Formula  Functional  CBM effective mass [m_e]
argutite (GeO$_{2}$)  r²SCAN+rVV10  0.27